First-principles data

Task: estimate the HSE06 with spin–orbit coupling result for In0.4375Al0.5625As0.625Sb0.375/In0.9375Al0.0625As0.875Sb0.125 on GaSb(001).
Answer: conduction band offset (In₀.₉₃₇₅Al₀.₀₆₂₅As₀.₈₇₅Sb₀.₁₂₅ relative to In₀.₄₃₇₅Al₀.₅₆₂₅As₀.₆₂₅Sb₀.₃₇₅) -0.756 eV, valence band offset (In₀.₄₃₇₅Al₀.₅₆₂₅As₀.₆₂₅Sb₀.₃₇₅ relative to In₀.₉₃₇₅Al₀.₀₆₂₅As₀.₈₇₅Sb₀.₁₂₅) -0.011 eV, calculated bandgap of In₀.₄₃₇₅Al₀.₅₆₂₅As₀.₆₂₅Sb₀.₃₇₅ 1.017 eV and calculated bandgap of In₀.₉₃₇₅Al₀.₀₆₂₅As₀.₈₇₅Sb₀.₁₂₅ 0.250 eV

Q: What does dielectric-dependent PBE0 give for a-Ta₀.₇Si₀.₃O₁.₇₁N₀.₄₃/4H-SiC (remark: a learned potential made the glass)?
A: The calculated forbidden gap width of the dielectric is 4.882 eV.

Q: What does r²SCAN+rVV10 give for the In(101)/SiO₂(110) (rutile type) interface?
A: The interfacial spacing d is 2.40 Å.

Q: What does r²SCAN+rVV10 give for CuAu(101) on Li3PO4(010) (lithiophosphate structure) (remark: this method failed a lab check: a work of adhesion's change between two substrates)?
A: The work of separation (WoS) is 0.58 J/m², the work of adhesion Wad (at most 2γ_metal) is 0.58 J/m² and the equilibrium wetting angle θeq is 126 deg.

Q: What does r²SCAN give for a ZrZn/BeTe(110) Schottky junction?
A: The interfacial energy is 0.20 J/m².

Q: What does r²SCAN with HSE06 band edges give for Ca3Mo on amorphous HfO2 (remark: a learned potential made the glass; doubtful)?
A: The φBp is 4.59 eV.

Q: What does r²SCAN with HSE06 band edges give for a Rh₂Sn/SiGe(001) Schottky junction (remark: this method failed its lab check)?
A: The φBn is 0.76 eV and the φBp is 0.27 eV.

Task: estimate the r²SCAN+rVV10 with HSE06 band edges result for Fd-3m Bi2Ir2O7(100) on I4/mmm Ba2ZrS4(001) (remark: this method failed a lab check: a barrier's change between two metals on one substrate).
Answer: φBn -0.08 eV and φBp 1.44 eV

Task: estimate the r²SCAN result for In₀.₂₅Ga₀.₇₅As on GaAs(001) with F incorporated interstitially at the interface (1.56×10¹⁴ per cm²).
Answer: relative energy of an interstitial in the bulk of GaAs (main interface site as zero) 0.22 eV, energy of the interstitial configuration at the interface, measured from the primary interface site 0.00 eV and relative energy of an interstitial in the bulk of In₀.₂₅Ga₀.₇₅As (main interface site as zero) 0.00 eV

Task: estimate the r²SCAN+rVV10 result for the AlP(110)/YF₃(010) interface.
Answer: work of interfacial separation 0.76 J/m², shortest interatomic distance across the interface 1.72 Å and interface dipole Δ 1.11 eV

Task: estimate the r²SCAN result for a Zr₂Si/Si(110) Schottky junction, with N segregation.
Answer: interfacial energy 0.19 J/m²

Q: What does r²SCAN+rVV10 give for the Pt(110)/AlP(110) interface?
A: The shortest interatomic distance across the interface is 2.20 Å and the interface dipole Δ is 0.63 eV.

Q: What does r²SCAN+rVV10 give for the Cu(111)/YTaO₄(010) interface?
A: The shortest interatomic distance across the interface is 2.12 Å and the interface dipole Δ is 0.93 eV.

Task: estimate the r²SCAN+rVV10 result for P4/mmm NbRu(101) on P4/nmm LaSF(001) (remark: this method failed a lab check: work of separation).
Answer: work of interfacial separation 1.90 J/m²

Task: estimate the r²SCAN+rVV10 with HSE06 band edges result for the Ir(111)/orthorhombic perovskite-structured SrHfO₃(001) interface.
Answer: φBn 2.68 eV

Task: estimate the r²SCAN result for α-FeSi2 on GaP(001).
Answer: interfacial energy 1.36 J/m²

Q: What does r²SCAN give for a TiAl/O-terminated diamond(001) Schottky junction?
A: The interfacial energy is -4.81 J/m².

Task: estimate the r²SCAN+rVV10 result for the TaS₂(0001)/InGaZnO₄(112̄0) interface.
Answer: shortest interatomic distance across the interface 2.80 Å and interface dipole Δ -0.02 eV

Q: What does r²SCAN+rVV10 with HSE06 band edges give for the YPd₃(111)/SiO₂(101) [I4̄2d] interface (remark: this method failed a lab check: a barrier's change between two metals on one substrate)?
A: The φBn is 2.97 eV and the φBp is 4.86 eV.

Task: estimate the r²SCAN result for ZrNi on ZnO(10-10).
Answer: interfacial energy -2.00 J/m²

Task: estimate the r²SCAN+rVV10 result for F-43m CdS(100) on F-43m InAs(100), fit 4 (remark: this method missed its lab check).
Answer: conduction band offset (CdS relative to InAs) 0.64 eV

Task: estimate the r²SCAN+rVV10 result for the CdSnAs₂(101)/SnTe(110) interface.
Answer: work of interfacial separation 0.49 J/m², shortest interatomic distance across the interface 2.85 Å and interface dipole Δ 0.22 eV

Q: What does r²SCAN with HSE06 band edges give for a Ti/c-BN(110) Schottky junction (remark: this method failed its lab check)?
A: The φBn is 3.36 eV and the φBp is 2.42 eV.

Task: estimate the r²SCAN+rVV10 result for the XeF₂(101)/InF₃(011̄2) interface.
Answer: work of interfacial separation 0.47 J/m², shortest interatomic distance across the interface 2.13 Å and interface dipole Δ -0.51 eV

Q: What does r²SCAN+rVV10 give for the HfSiO₄(110)/cubic TaN(100) interface (remark: an idealized interface; this method failed its lab check)?
A: The relaxed-ion inverse interface capacitance is -0.4 m²/F and the interface contribution to EOT (relaxed ions) is -0.1 Å.

Q: What does r²SCAN+rVV10 with HSE06 band edges give for Pm-3m MgAg(100) on P3121 GeO2(10-11) (remark: this method failed a lab check: a barrier's change between two metals on one substrate)?
A: The φBn is 0.23 eV and the φBp is 5.21 eV.

Task: estimate the r²SCAN+rVV10 result for the TaO₂(100)/RbHoS₂(101̄4) interface.
Answer: shortest interatomic distance across the interface 2.25 Å and interface dipole Δ 1.91 eV

Task: estimate the r²SCAN+rVV10 with HSE06 band edges result for the SiTe₂(101̄0)/AgScSe₂(101̄0) interface (remark: this method failed a lab check: a barrier's change between two metals on one substrate).
Answer: φBn 0.47 eV and φBp 0.88 eV

Q: What does r²SCAN give for Ni3Si on Si(111)?
A: The interfacial energy is 0.60 J/m².

Q: What does r²SCAN+rVV10 with HSE06 band edges give for a WTe₂/WSeS heterobilayer (remark: this method failed a lab check: barrier for holes)?
A: The valence band offset (WSeS relative to WTe₂) is -1.134 eV.

Task: estimate the r²SCAN+rVV10 with HSE06 band edges result for the TiAl₃(001)/ZnTe(100) interface (remark: this method failed a lab check: a barrier's change between two metals on one substrate).
Answer: φBn 1.62 eV and φBp 0.42 eV

Task: estimate the r²SCAN+rVV10 with HSE06 band edges result for CaO(100) on ZnGeN₂(010).
Answer: valence band offset (CaO relative to ZnGeN₂) -0.09 eV and conduction band offset (CaO relative to ZnGeN₂) 1.96 eV